With r²SCAN+rVV10, we obtain for In2 La1 Sb4 Sr2 (space group #12) a real part of the dielectric function at 633 nm of 11 and an ε2 at 633 nm of 12. With r2SCAN, we obtain for LaPd2PtGe (space group I4mm) a D(EF) with spin-orbit interaction of 0.50 per eV per atom.